Calculated properties

LaRh2Si2N (space group I4/mmm)
functional: r2SCAN+D3(BJ)
formation energy: -1.29 eV atom⁻¹

Hf2ZrS6 (hafnium zirconium sulfide) (space group Cm)
functional: PET-MAD-S 1.6 (machine-learned potential)
formation energy: -1.77 eV atom⁻¹

BiCuO2 (bismuth copper oxide) (space group P6_3/mmc)
functional: r2SCAN
formation energy: -0.91 eV atom⁻¹

intermetallic TiTaNbIr (space group F-43m)
functional: r2SCAN+SOC
formation energy: -0.54 eV atom⁻¹

Sn3S2Se4 (space group P-3m1)
functional: optB88-vdW
formation energy: -0.39 eV atom⁻¹

intermetallic HfTiMoNi (space group P4mm)
functional: PBEsol
formation energy: -0.26 eV atom⁻¹

K2ScH5 (potassium scandium hydride) (space group P4/mmm)
functional: PBEsol
formation energy: -0.25 eV atom⁻¹

cubic perovskite BaSiO3 (space group Pm-3m)
functional: HSE06
formation energy: -2.56 eV atom⁻¹
expt.: BaSiO3 (P212121): formation enthalpy -1618 kJ/mol (298 K)

intermetallic ZnZr2Sn (space group I4/mmm)
functional: LDA
formation energy: -0.46 eV atom⁻¹

Rb2KTeH (space group P4/mmm)
functional: LDA
formation energy: -0.75 eV atom⁻¹

NaBaAgPbSe4 (space group I-4)
functional: PBEsol
formation energy: -0.80 eV atom⁻¹

In4Se3S3 (space group Cm)
functional: r2SCAN+D3(BJ)-ATM
formation energy: -0.74 eV atom⁻¹

GaAl3As2BiSb (space group Cm)
functional: LDA
formation energy: -0.23 eV atom⁻¹

Ca4Ru3IrGa2Si2 (space group Fmm2)
functional: r2SCAN
formation energy: -0.63 eV atom⁻¹

NbVN (niobium vanadium nitride) (space group P31m)
functional: PBEsol
formation energy: -1.05 eV atom⁻¹

intermetallic Ca3LaAl8 (space group P3m1)
functional: HSE06
remark: doubtful: it includes the strain energy of another functional's geometry
formation energy: -0.37 eV atom⁻¹

scandium tantalate (ScTaO4) (space group Pnc2)
functional: HSE06
formation energy: -3.33 eV atom⁻¹

intermetallic MgAu2ZnSn (space group P3m1)
functional: HSE06
formation energy: -0.31 eV atom⁻¹

ZrNbAs (zirconium niobium arsenide) (space group P4/nmm)
functional: PBEsol
formation energy: -0.89 eV atom⁻¹

SnSSe (space group P2_1/m)
functional: RPA@r2SCAN
formation energy: -0.51 eV atom⁻¹

Tl3BiS4 (space group I4/mmm)
functional: r2SCAN
formation energy: -0.34 eV atom⁻¹

In5Ga2As7 (indium gallium arsenide) (space group R3m)
functional: PET-OMAD-S (machine-learned potential)
formation energy: -0.21 eV atom⁻¹

intermetallic Ti6CuPd (space group Pm-3)
functional: PBEsol
formation energy: -0.23 eV atom⁻¹

WRuCoNi (space group Pmmm)
functional: LDA
remark: doubtful: it includes the strain energy of another functional's geometry
formation energy: -0.06 eV atom⁻¹

intermetallic Sr6Mg3Zn2Cu (space group Cmmm)
functional: r2SCAN
formation energy: -0.05 eV atom⁻¹

RbMg4P3 (rubidium magnesium phosphide) (space group P4/mmm)
functional: PBEsol
formation energy: -0.64 eV atom⁻¹

intermetallic Mo4Pd (space group Fmmm)
functional: PET-OMat-S (machine-learned potential)
formation energy: 0.03 eV atom⁻¹

Pb3ZnSTe3 (space group R3m)
functional: PET-MAD-S 1.6 (machine-learned potential)
formation energy: -0.48 eV atom⁻¹

ordered W0.75Mo0.25C (space group Cmm2)
functional: HSE06
formation energy: -0.21 eV atom⁻¹

Cu2HgGeS2Se2 (space group Fmm2)
functional: HSE06
formation energy: -0.38 eV atom⁻¹

ordered AlP0.6Sb0.4 (space group I-4m2)
functional: LDA
remark: doubtful: it includes the strain energy of another functional's geometry
formation energy: -0.36 eV atom⁻¹

ordered AlTe0.5Se0.5 (space group C2)
functional: r2SCAN+rVV10
remark: doubtful: it includes the strain energy of another functional's geometry
formation energy: -0.32 eV atom⁻¹